With HSE06, we obtain for C interstitial near the nitrided SiO₂/4H-SiC interface on the polar faces (5.5 Å into the amorphous SiO2 from interface 1, the Si face, (0001), of 4H-SiC against nitrided SiO2, bonded to 1 O + 1 Si at charge +2, bonded to 1 O + 2 Si at charge -1) (remark: one site in one model; this method missed its lab check) an isotropic part of the C1̄3 hyperfine tensor on the atom with the most spin, charge state +1 of 226.3 MHz.
With DD-PBE0 on HSE06 geometries, we obtain for the complex formed by a substitutional magnesium impurity at the indium site and a substitutional titanium impurity at the indium site in bixbyite In₂O₃ (space group No. 206) (charge +1, spin 1/2, on the In site with 6 O at a mean 2.18 Å and the In site with 6 O at a mean 2.19 Å, about C1 symmetry, nucleus: In with 6 O at 2.12 to 2.36 Å, 2.36 Å from the atom with the most spin) (remark: a lower, rearranged state exists) a quadrupolar coupling constant CQ of ¹¹⁵In of 247 MHz and a net unpaired spin inside the atomic Voronoi polyhedron of -0.003 electrons.
Calculations on the complex formed by a substitutional lithium impurity at the gallium site and the hydrogen interstitial in monoclinic Ga₂O₃ (charge 0, at a 4-fold site of Ga, C1 symmetry, local vibrational mode: the highest of 2, mainly a stretch of O-H) with r²SCAN (remark: a nearby empty level may soften the modes too much) yield a harmonic wavenumber of 3661 cm^-1, a harmonic wavenumber with deuterium substituted for the hydrogen atom of the defect of 2664 cm^-1 and a harmonic LVM frequency with one ¹⁶O located 0.97 Å from the defect H replaced by ¹⁸O of 3650 cm^-1.
Calculations on an unsupported (001) nanosheet comprising 6 cationic layers of orthorhombic Pca21-ZrO₂ (polar axis c, 1×2 cell, with 2 × (OH⁻ added on the positive face and H⁺ added on the negative face), doped with 1 N for O and 1 F for O per 53 Å² cell, dopants in the outermost cation layer at the polarization's negative face) with one-shot HSE06 on r2SCAN+rVV10 orbitals and geometries (remark: not checked against measurements) yield a ΔE_sol for host + HF + NH₃ → N-doped host + H₂O of 0.044 eV per N.